{"compound": "RbBrCl2", "space_group": "R-3m, No. 166", "system": "I_Br, sublattice concentration 1/12", "method": "DFT-HSE06", "remark": "doubtful: it includes the strain energy of another functional's geometry", "substitution energy [eV]": -0.25}
{"compound": "Ta3C2", "space_group": "R-3m, No. 166", "system": "Sc_Ta (6-fold site), sublattice concentration 1/21", "method": "DFT-r2SCAN", "substitution energy [eV]": -0.89}